First-principles data

Cd<sub>2</sub>Br<sub>5</sub>Cl (C2) was studied in HSE06 hybrid DFT (remark: doubtful: it includes the strain energy of another functional's geometry), where its CdBr<sub>3</sub>–CdCl<sub>3</sub> mixing energy (C2 endmembers as reference) equals -16.82 meV per atom.